Calculated properties

AgBSe₂ (space group P1̄, no. 2) by r2SCAN+D3(BJ) => formation energy -0.05 eV per atom
Zn₈Rh (space group I4/mmm, no. 139) by PET-MAD-S 1.6 (machine-learned potential) (remark: doubtful: it relaxed to a cell whose proportions differ from the given one's by over 8%) => formation energy -0.16 eV per atom
Ta₂ScYO₈ (space group P2, no. 3) by DFT-PBEsol => formation energy -3.31 eV per atom
LiInSi2O6 (space group C2/c) by DFT-PBEsol => formation energy -2.51 eV per atom
Rh₂YCa (space group P4/mmm, no. 123) by DFT-r2SCAN => formation energy -0.64 eV per atom
Ga₅PAs₂Sb₂ (space group Cm, no. 8) by DFT-HSE06 => formation energy -0.35 eV per atom
Ag₃Pd (space group P6₃/mmc, no. 194) by PET-MAD-S 1.6 (machine-learned potential) => formation energy -0.05 eV per atom
Sn₃AgPd₅ (space group P6₃/mcm, no. 193) by DFT-PBEsol => formation energy -0.49 eV per atom
SnGeSSe₃ (space group P3m1, no. 156) by DFT (LDA) (remark: doubtful: it includes the strain energy of another functional's geometry) => formation energy -0.25 eV per atom
Ga₁₁ZnTi₄ (space group P4mm, no. 99) by r2SCAN+SOC => formation energy -0.39 eV per atom
Ga₅InSe₂S₄ (space group Cm, no. 8) by rVV10 => formation energy -0.65 eV per atom
Sr5Mg (space group P-62m) by DFT-r2SCAN => formation energy 0.05 eV per atom
ZrTi2Sn2S10 (space group C2/m), sheet, 1 layer by r2SCAN+D3(BJ) => formation energy -1.12 eV per atom
TiPtCu2 (space group P21/m) by DFT-r2SCAN => formation energy -0.48 eV per atom
Nb₂TaZr (space group P4/mmm, no. 123) by TPSS => formation energy 0.05 eV per atom
AuTa₄C₃ (space group P6₃/mmc, no. 194) by vdW-DF2 (remark: doubtful: it includes the strain energy of another functional's geometry) => formation energy -0.44 eV per atom